## clean (-111)-oriented monoclinic ZrO2 surface, C atom (in C3H8N; bonded to 3 H and N) of the adsorbed product of the step Hf(NEtMe)4 → Hf(NEtMe)3* + NEtMe*, adsorption density 0.75 nm⁻²
r²SCAN ΔSCF on r²SCAN+rVV10 geometries results
remark: its lab check passed, but had no case like this; the product may have lower forms
BE(C 1s) relative to E_vac of the surface prior to adsorption (single-line experimental calibration): 290.05 eV

## amorphous SiO2 with 4.1 OH groups/nm², C atom (in C6H16NSi; bonded to 3 H and Si; one of 2 alike) of the adsorbed product of the step O-H* + SiMe3(NEt2) → O-SiMe2(NEt2)* + CH4, adsorption density 0.69 nm⁻²
HSE06 ΔSCF on r²SCAN+rVV10 geometries results
remark: its lab check passed, but had no case like this; one small patch, and a learned potential made the glass; the surface is metastable, as it has a lower form; the product may have lower forms
BE(C 1s) relative to E_vac of the surface prior to adsorption (single-line experimental calibration): 289.79 eV

## Mo(110)-(2×1) with 0.5 ML of O in threefold hollow sites, C atom (bonded to H, 2 C and Hf; one of 10 alike) of intact adsorbed HfCp2Me2, adsorption density 0.89 nm⁻²
RPBE ΔSCF on r²SCAN+rVV10 geometries results
remark: its lab check passed, but had no case like this; at best metastable, as a reacted form is lower; the hole is probably overscreened in this small cell; a charge-transfer final state, so the main line may lie higher
C 1s core-level binding energy relative to E_F (calibrated against one experimental peak): 285.34 eV

## Ir(111)-(2×2) with 0.25 ML of O in fcc sites, C atom (bonded to 3 H and N; C-N 1.38 Å) of intact adsorbed SiMe3(NMe2), adsorption density 0.98 nm⁻²
RPBE ΔSCF on r²SCAN+rVV10 geometries results
remark: its lab check passed, but had no case like this; at best metastable, as a reacted form is lower
C 1s core-level binding energy relative to E_F (calibrated against one experimental peak): 284.71 eV

## hydroxyl-covered monoclinic HfO2(-111) with OH densities of 2.3 nm⁻² (terminal) and 2.3 nm⁻² (bridging), C atom (in C3H7Cl2Si; bonded to 3 H and C) of the adsorbed product of the step O-H* + Si(nPr)Cl3 → O-Si(nPr)Cl2* + HCl, adsorption density 0.76 nm⁻²
PBEsol ΔSCF on r²SCAN+rVV10 geometries results
remark: its lab check passed, but had no case like this; the product may have lower forms
BE(C 1s) relative to E_vac of the surface prior to adsorption (single-line experimental calibration): 289.47 eV

## CoSi2(111) (bare, Si-Co-Si termination), C atom (in C4F5; bonded to 2 F and C, and to Si of the surface; one of 2 alike) of reacted hexafluorobutadiene (split into C4F5 (on Co and Si) and F (on Si)), adsorption density 0.91 nm⁻²
PBEsol ΔSCF on r²SCAN+rVV10 geometries results
remark: its lab check passed, but had no case like this; other products may be lower
C 1s core-level binding energy relative to E_F (calibrated against one experimental peak): 287.38 eV

## gaseous ethyldimethylamine (NEtMe2), C atom (bonded to 3 H and N; one of 2 alike), isolated gas-phase molecule
PBEsol ΔSCF on r²SCAN+rVV10 geometries results
C 1s CEBE (vs. vacuum, calibrated to one measured line): 291.16 eV
XPS chemical shift of C 1s vs. C bonded to 4 H in CH4(g): 0.32 eV

## bare (111)-oriented rhodium surface, C atom (bonded to 3 H and Al) of intact adsorbed AlMe2Cl, adsorption density 1.01 nm⁻²
PBEsol ΔSCF on r²SCAN+rVV10 geometries results
remark: its lab check passed, but had no case like this; partly dissociated, with a bond stretched by over 18%; at best metastable, as a reacted form is lower
C 1s core-level binding energy relative to E_F (calibrated against one experimental peak): 283.03 eV

## Ru(0001) surface with a 1/4 ML p(2×2) oxygen adlayer in hcp hollow sites, C atom (bonded to 3 H and C) of intact adsorbed acetic acid, adsorption density 0.99 nm⁻²
RPBE ΔSCF on r²SCAN+rVV10 geometries results
remark: the hole is probably overscreened in this small cell
C 1s core-level binding energy relative to E_F (calibrated against one experimental peak): 285.77 eV

## InGaZnO4 (amorphous, bare surface), C atom (bonded to F and 2 C, and to Zn of the surface) of intact adsorbed hexafluorobutadiene, adsorption density 0.86 nm⁻²
r²SCAN ΔSCF on r²SCAN+rVV10 geometries results
remark: its lab check passed, but had no case like this; one small patch, and a learned potential made the glass; a bond of the surface opens
BE(C 1s) relative to E_vac of the surface prior to adsorption (single-line experimental calibration): 292.03 eV

## fully oxygen-covered TiN(111), with the O adatoms extending the N sublattice and a third of them carrying H, C atom (bonded to 3 H and N; one of 2 alike) of intact adsorbed HNMe2, adsorption density 1.08 nm⁻²
PBEsol ΔSCF on r²SCAN+rVV10 geometries results
remark: its lab check passed, but had no case like this; an idealized termination; at best metastable, as a reacted form is lower; the hole is probably overscreened in this small cell
C 1s core-level binding energy relative to E_F (calibrated against one experimental peak): 287.28 eV

## clean (001) face of TiSi2 in the C54 structure, C atom (bonded to 3 H and C; 2.5 Å above the adsorbate-free surface's top heavy atom) of intact adsorbed acetone, adsorption density 0.64 nm⁻²
r²SCAN ΔSCF on r²SCAN+rVV10 geometries results
remark: its lab check passed, but had no case like this; the thin slab distorts; the surface is metastable, as it has a lower form
C 1s core-level binding energy relative to E_F (calibrated against one experimental peak): 285.28 eV